r²SCAN+rVV10 run on C7H15NaO7Te (P2_1) finished: mean Bader charge (Na) = 0.89 e, mean Bader charge (H) = 0.36 e, mean Bader charge (C) = 0.06 e, mean Bader charge (O) = -1.25 e, mean Bader charge (Te) = 2.02 e
r2SCAN run on Zr-Pt-Zn compound Zr2PtZn (Amm2) finished: mean Bader charge (Zr) = 1.54 e, mean Bader charge (Pt) = -2.04 e, mean Bader charge (Zn) = -1.03 e
r²SCAN+U+rVV10 run on Na3Mn2Cl8 (C2/m) finished: mean Bader charge (Na) = 0.87 e, mean Bader charge (Mn) = 1.54 e, mean Bader charge (Cl) = -0.71 e
r²SCAN+rVV10 run on Hf3Po2 (I4/mmm) finished: mean Bader charge (Hf) = 0.64 e, mean Bader charge (Po) = -0.96 e